Simulation summary

Q: What does LDA+U give for Cd2Al2Se3Te2 (space group P-3m1) (remark: without LO-TO splitting)?
A: The maximum zone-center phonon frequency (no LO-TO splitting) is 450 cm⁻¹.

Task: estimate the DFT (r2SCAN) result for IrCo2GeSi2 (space group P4mm).
Answer: mean atomic volume 11.9 Å³ per atom

Q: What does hybrid DFT (HSE06) give for AuPt2 (space group C2/m)?
A: The calculated band gap is 0.00 eV.

Task: estimate the HSE12 result for CoNi7 (space group Fm-3m).
Answer: calculated band gap 0.00 eV

Q: What does PET-OMat-S (machine-learned potential) give for ordered Mg0.25Zn0.75Se (space group P3m1)?
A: The incompressibility is 52 GPa.

Task: estimate the r2SCAN+SOC result for Ca2Os2Ge2C (space group C2/m).
Answer: density of electronic states g(E) within roughly 0.4 eV on either side of the Fermi level 0.339 states/eV per atom

Task: estimate the r2SCAN+D3(BJ) result for KTlSeS (space group Ima2).
Answer: direction-averaged hole mass mh (harmonic mean) 0.961 m₀ and excess enthalpy over a mechanical mixture of I4/mcm KTlSe2 and I4/mcm KTlS2 5.709 meV per atom

Q: What does DFT (PBEsol) give for PtSe (space group R3m) (+2% (0001) biaxial strain)?
A: The density of electronic states g(E) within roughly 0.2 eV on either side of the Fermi level is 0.478 states/eV per atom, the energy relative to the unstrained structure is 8.088 meV per atom and the half-trace of the in-plane stress tensor (compression negative) is 3.309 GPa.

Q: What does B1WC give for Mg3HgTe4 (space group P-43m) (at 2 GPa)?
A: The calculated band gap is 2.13 eV.

Task: estimate the hybrid DFT (HSE06) result for WMoPt2 (space group Cmmm) (remark: doubtful: it includes the strain energy of another functional's geometry).
Answer: formation enthalpy -0.24 eV/atom

Q: What does DFT (PBEsol) give for LaNiAl4Ge2 (space group R-3m) (+1% (0001) biaxial strain) (remark: without LO-TO splitting)?
A: The maximum zone-center phonon frequency (no LO-TO splitting) is 329 cm⁻¹.

Task: estimate the BLYP result for NaYO2 (space group P6_3/mmc) (+1% [11-20] uniaxial strain).
Answer: energy relative to the unstrained structure 0.847 meV per atom and uniaxial normal stress (compression negative) 1.837 GPa

Task: estimate the r2SCAN+D3(BJ) result for GeAlSbSe (space group P3m1) (remark: without LO-TO splitting).
Answer: maximum zone-center phonon frequency (no LO-TO splitting) 400 cm⁻¹

Q: What does r2SCAN+rVV10 give for SrCaFe4Ge4 (space group Cmmm)?
A: The formation enthalpy is -0.28 eV/atom.

Q: What does DFT (PBEsol) give for KNa2POS3 (space group Cm) (+3% (001) biaxial strain)?
A: The mean atomic volume is 22.0 Å³ per atom.

Q: What does hybrid DFT (HSE06) give for Ba2LuPO6 (space group Fm-3m) (+0.8% (001) biaxial strain) (remark: without LO-TO splitting)?
A: The maximum zone-center phonon frequency (no LO-TO splitting) is 770 cm⁻¹.

Q: What does PBEsol+SOC give for MnPtSe4 (space group P-1)?
A: The maximum local spin moment is 3.034 μB and the largest absolute orbital contribution to an atom's magnetic moment is 0.034 μB.

Task: estimate the PBE0 result for NaCuHgSnS4 (space group I-4).
Answer: calculated band gap 1.98 eV

Q: What does PET-OMAD-S (machine-learned potential) give for Mg2CuAl (space group Amm2)?
A: The mean atomic volume is 17.4 Å³ per atom.

Q: What does DFT (PBEsol) give for ordered Hf0.75Ti0.25O2 (space group C2/m)?
A: The mean atomic volume is 11.9 Å³ per atom.

Task: estimate the rVV10 result for ordered TiNbSe0.5S0.5 (space group Imma) ([010]–[001] shear strain: +3.38%) (remark: without LO-TO splitting).
Answer: maximum zone-center phonon frequency (no LO-TO splitting) 312 cm⁻¹

Task: estimate the rVV10 result for C2N2 (space group Pbca) (at 3 GPa).
Answer: lowest ω_opt(Γ) (< 0 if imaginary) 65.31 cm⁻¹

Task: estimate the WC result for La2Rh3Ge (space group R-3m) (-3% (0001) biaxial strain).
Answer: density of electronic states g(E) within roughly 0.2 eV on either side of the Fermi level 0.571 states/eV per atom

Task: estimate the r2SCAN+rVV10 result for AsPO2F6 (space group P-1).
Answer: electron effective mass m* 1.08 m₀